Computed values

MgYNi4 (space group F-43m) by PBEsol (remark: without LO-TO splitting) -> highest zone-center phonon frequency 310 cm-1